{"compound": "OH-terminated α-cristobalite SiO2(101), 4.9 single SiOH/nm²", "system": "reaction O-SiHMe(OEt)* + O3 → O-SiMe(OEt)(OOOH)* (oxidant's insertion; following O-H* + SiHMe(OEt)2 → O-SiHMe(OEt)* + EtOH; the grafted Si is bonded to one O of the surface), slab model with a 1.63 nm² lateral cell", "method": "rev-vdW-DF2//r2SCAN+rVV10", "remark": "not checked against measurements; one determinant describes ozone poorly", "activation barrier (from the adsorbed state) [eV]": 0.20, "transition-state energy (relative to the separated reactants) [eV]": -0.05, "reverse barrier [eV]": 3.42, "overall barrier (largest rise from any state to a later one) [eV]": 0.20}